- InGaPSb in #156, neutral Sb-on-P antisite (Sb_P), 36-atom supercell, -2.4% in-plane biaxial strain, (0001)-oriented in the ordered crystal's frame, pure-element reservoirs: SevenNet-0 (machine-learned potential) ΔEf 0.54 eV
- rock-salt TiN in Fm-3m, neutral O interstitial, 32-atom cell, Ti-rich: DFT (PBEsol) ΔEf 2.41 eV